Computed values

formula; symmetry; theory; result
Bi2Li4Sr; R-3m, #166; r2SCAN meta-GGA; "electron density-of-states effective mass 1.2 mₑ; NC (300 K) 3.1e+19 cm⁻³; splitting between the lowest and second-lowest conduction bands 0.74 eV; hole eff. mass 0.38 mₑ; hole density-of-states effective mass 0.84 mₑ; effective density of states at the valence band edge at 300 K 1.9e+19 cm⁻³"
CoK4P2S8; P-1, #2; r2SCAN+rVV10; "electron density-of-states effective mass 8.1 mₑ; NC (300 K) 5.8e+20 cm⁻³; energy separation to the next conduction band of the same spin 0.20 eV; hole density-of-states effective mass 16 mₑ; effective density of states at the valence band edge at 300 K 1.6e+21 cm⁻³; spacing between the uppermost valence band and the next one of like spin 0.34 eV"
CaF8Y2; P4/mmm, #123; r2SCAN meta-GGA; "electron density-of-states effective mass 2.4 mₑ; NC (300 K) 9e+19 cm⁻³; splitting between the lowest and second-lowest conduction bands 0.23 eV; hole eff. mass 3.1 mₑ; hole density-of-states effective mass 3.2 mₑ; effective density of states at the valence band edge at 300 K 1.4e+20 cm⁻³"
Cl4Cs2I2Mo; I4/mmm, #139; r2SCAN+U+rVV10; "electron density-of-states effective mass 5.6 mₑ; NC (300 K) 3.3e+20 cm⁻³; energy separation to the next conduction band of the same spin 1.11 eV; hole eff. mass 2.7 mₑ; hole density-of-states effective mass 3.7 mₑ; effective density of states at the valence band edge at 300 K 1.8e+20 cm⁻³"
C2H12CuN8O8; C2/c, #15; r2SCAN+rVV10; "electron density-of-states effective mass 7.2 mₑ; NC (300 K) 4.9e+20 cm⁻³; energy separation to the next conduction band of the same spin 0.00 eV; opposite-spin CB edge relative to the overall CB minimum 0.05 eV; hole eff. mass 12 mₑ; hole density-of-states effective mass 7.8 mₑ"
orthorhombic perovskite MgO3Ti; Pnma, #62; r2SCAN meta-GGA; "electron density-of-states effective mass 1.6 mₑ; NC (300 K) 5e+19 cm⁻³; splitting between the lowest and second-lowest conduction bands 0.00 eV; hole eff. mass 1.0 mₑ; hole density-of-states effective mass 1.3 mₑ; effective density of states at the valence band edge at 300 K 3.9e+19 cm⁻³"
Fr2InGaCl6; Fm-3m; r2SCAN+rVV10; "electron density-of-states effective mass 0.91 mₑ; NC (300 K) 2.2e+19 cm⁻³; splitting between the lowest and second-lowest conduction bands 3.04 eV; hole eff. mass 0.73 mₑ; hole density-of-states effective mass 3.8 mₑ; effective density of states at the valence band edge at 300 K 1.9e+20 cm⁻³"
BaK2S4Zn2; C2/m, #12; r2SCAN+rVV10; "electron density-of-states effective mass 0.34 mₑ; NC (300 K) 5e+18 cm⁻³; splitting between the lowest and second-lowest conduction bands 0.59 eV; hole eff. mass 1.2 mₑ; hole density-of-states effective mass 2.6 mₑ; effective density of states at the valence band edge at 300 K 1.1e+20 cm⁻³"
Be3Mn4O12SeSi3; P-43n, #218; r2SCAN+U; "electron density-of-states effective mass 0.44 mₑ; NC (300 K) 7.3e+18 cm⁻³; energy separation to the next conduction band of the same spin 1.01 eV; hole eff. mass 13 mₑ; hole density-of-states effective mass 13 mₑ; effective density of states at the valence band edge at 300 K 1.2e+21 cm⁻³"
C9H6Cu3O9; P21/m, #11; r2SCAN+rVV10; "electron density-of-states effective mass 6.0 mₑ; NC (300 K) 3.7e+20 cm⁻³; energy separation to the next conduction band of the same spin 0.00 eV; opposite-spin CB edge relative to the overall CB minimum 0.99 eV; hole eff. mass 5.5 mₑ; hole density-of-states effective mass 3.5 mₑ"
Br8CuTl2U; P2/m, #10; r2SCAN+U; "electron density-of-states effective mass 3.8 mₑ; NC (300 K) 1.8e+20 cm⁻³; energy separation to the next conduction band of the same spin 0.36 eV; hole eff. mass 6.0 mₑ; hole density-of-states effective mass 7.9 mₑ; effective density of states at the valence band edge at 300 K 5.6e+20 cm⁻³"
Ca3O6S; Cmc21, #36; r2SCAN meta-GGA; "electron density-of-states effective mass 0.54 mₑ; NC (300 K) 1e+19 cm⁻³; splitting between the lowest and second-lowest conduction bands 1.43 eV; hole eff. mass 2.1 mₑ; hole density-of-states effective mass 9.4 mₑ; effective density of states at the valence band edge at 300 K 7.3e+20 cm⁻³"